the product complex of the gas-phase oxygen transfer MoBr4 + N2O → MoOBr4 + N2, triplet; ωB97X-D3(BJ); N-O bond length (bond that breaks during the reaction): 4.66 angstrom; MBO of the N–O bond that breaks in the reaction: 0.00; Mo-O bond distance (bond that forms during the reaction): 1.62 angstrom; Mo-O Mayer bond order (bond formed by the reaction): 2.21